Task: estimate the r2SCAN meta-GGA result for LiNbFe2P2 [Pmma].
Answer: energy of the lowest non-ferromagnetic order relative to the ferromagnetic state -18 meV per magnetic atom

Task: estimate the r²SCAN+U result for Fe2V2O7 [Fdd2].
Answer: energy of the lowest non-ferromagnetic order relative to the ferromagnetic state -2 meV per magnetic atom

Q: What does r²SCAN+rVV10 give for Cu2MnHfS4 [Pc]?
A: The energy of the lowest non-ferromagnetic order relative to the ferromagnetic state is -29 meV per magnetic atom.

Task: estimate the r2SCAN meta-GGA result for TlPd2TiO5 [Pmmm] (remark: the magnetic order is undecided).
Answer: energy of the lowest non-ferromagnetic order relative to the ferromagnetic state 2 meV per magnetic atom